First-principles data

When LuRu3B2 in P6/mmm (cell and coordinates from the r²SCAN meta-GGA) is calculated with r²SCAN + SOC, the ballistic conductance per area (across the (0001) plane) is 0.773 ×10¹⁵ S/m², the ballistic conductance per area (across the (10-10) plane) is 0.561 ×10¹⁵ S/m², the ballistic conductance per area (across the (11-20) plane) is 0.560 ×10¹⁵ S/m² and the ballistic conductance per area (across the (10-11) plane) is 0.724 ×10¹⁵ S/m². We ran r²SCAN+rVV10 on r²SCAN geometries on an extra Ga atom in amorphous Si4O5N2 (mean over cells' lowest sites) (remark: not checked against measurements; a learned potential made the glass; charge or spin leaves the guest in some cells; inside a band) and found that its transition level above valence band (+3/+2) is -0.19 eV. We ran HSE06//r²SCAN+rVV10 on the reconstructed hydroxylated (0001) surface of hexagonal La2O3, carrying OH groups, following adsorption of 5.0 HCl per nm² (1.20 nm² surface cell) (remark: a rebuilt layer, which a real surface needn't reach) and found that its shift of the vacuum level from the unmodified surface (against the potential deep in the slab) is 3.15 eV. We ran r2SCAN on an In atom (bonded to 5 O; to 6 O without the defect; 2.71 Å from the defect) at an O vacancy holding two H (charge +2; as one H on metal and a hydroxyl; the missing O was bonded to 4 In and 1 Zn; nearest metals Zn at 2.0 Å, In at 2.3 Å, In at 2.6 Å, In at 2.7 Å and In at 2.8 Å) in amorphous InZnO_x (In/Zn = 5/1) (remark: such values missed their lab check, which had only other elements; a learned potential made the glass; the sign means little, as η is near 1) and found that its quadrupole coupling C_Q of ¹¹⁵In is -145 MHz and its field-gradient asymmetry η is 0.97. We ran harmonic transition-state theory on rev-vdW-DF2 on the reaction Ir(cod)* → Ir(cyclo[CCH2CH2CHCHCH2CH2CH])* + H* on Ir(211) (cod: 1,5-cyclooctadiene) (remark: this method missed its lab check on barriers) and found that its log10 of the forward rate constant in s⁻¹ (200 °C) is 12.1, its log10 of the forward rate constant in s⁻¹ (300 °C) is 12.2, its log10 of the forward rate constant in s⁻¹ (400 °C) is 12.2 and its log10 of the backward rate constant in s⁻¹ (300 °C, per site at unit coverages) is 6.2. When La on Hf's site in a stack of monoclinic HfO2(010) between Pt(111) electrodes (10.5 Å from the electrode's outer plane at interface 2, in the monoclinic HfO2, at a site bonded to 7 O, 9.4×10¹³ per cm²) is calculated with LAK (remark: one site in one model; run without spin), the charge state at the electrode's Fermi level is -1 e, the number of Bader electrons that the electrode gains from the defect is -0.39 and the Bader charge of the La atom is 2.17 e. When an N atom (in a molecule with no bond to the surface; bonded to H and 2 Si; accepting an H bond from O, donating an H bond to O) of intact adsorbed SiMe3(NHSiMe3) on amorphous SiO2 surface at a coverage of 4.1 OH per nm² (adsorbate coverage of 0.69 per nm²) is calculated with HSE06 ΔSCF on r²SCAN+rVV10 geometries (remark: its lab check passed, but had no case like this; one small patch, and a learned potential made the glass; the surface is metastable, as it has a lower form), the core-level N 1s binding energy (from the vacuum level of the adsorbate-free surface, calibrated to one measured line) is 403.27 eV. We ran RPBE//r²SCAN+rVV10 on the reaction O-H* + MoCl5 → O-MoCl4* + HCl on TiN(111), with a full layer of O in the places of the next N, and H on one O in three (0.93 nm² cell) (remark: not checked against measurements) and found that its reaction energy (from the separated reactants to the adsorbed products) is 0.33 eV, its reaction energy (from the separated reactants to the separated products) is 0.05 eV and its desorption energy of the gaseous product is -0.29 eV.